Simulation summary

Si2GeC in Ama2, no. 40 by GFN1-xTB (tight binding) → DOS within ~0.4 eV of EF 0.093 states/eV per atom, SiGe–SiC mixing energy (Ama2 endmembers as reference) -155.3 meV per atom
HfMoCo4 in F-43m, no. 216, neutral Mo on the Co site (Mo_Co), 24-atom cell by GGA-PBEsol → DOS within ~0.4 eV of EF 1.444 states/eV per atom, spin polarization near the Fermi level -0.82 %, net spin magnetisation per cell 0.646 μB, largest on-site spin moment 0.067 μB
PtSeTe in P-3m1, Fe substituting for Pt (next to 6 Te), 1 in 8 by LDA → DOS within ~0.4 eV of EF 0.450 states/eV per atom, spin polarization near the Fermi level -13.39 %, net spin magnetisation per cell 1.206 μB, largest on-site spin moment 1.246 μB
HfTiSi4 in F222, no. 22 by GGA-PBE → DOS within ~0.4 eV of EF 0.348 states/eV per atom